[HSE06-D3(BJ)//r²SCAN+rVV10] a-HfO₂ with an OH site density of 6.7 sites/nm², reaction O-H* + ZrCp(NMe2)3 → O-Zr(C5H5)(NMe2)2* + HNMe2 (ZrCp(NMe2)3 = (cyclopentadienyl)tris(dimethylamido)zirconium) at a full inhibitor layer of aniline (bound by aniline + OH* → C6H6N* + H2O; 4.2 per nm²), A = 1.19 nm² per cell (remark: not checked against measurements; a surface atom is drawn up, over an unknown barrier; from a constrained structure, not a true saddle; one patch of a glass that a learned potential made): transition-state energy (relative to the separated reactants) = 1.48 eV, activation barrier (from the adsorbed state) = 2.28 eV
[optB88-vdW//r²SCAN+rVV10] clean TiN (100) facet, reaction [C6H13S]* + Mo(CO)6 → [C6H13S]Mo(CO)5* + CO at a full inhibitor layer of hexanethiol (bound by HexSH → C6H13S* + ½ H2; 5.6 per nm²), A = 1.78 nm² per cell (remark: not checked against measurements; from a constrained structure, not a true saddle): transition-state energy (relative to the separated reactants) = 5.61 eV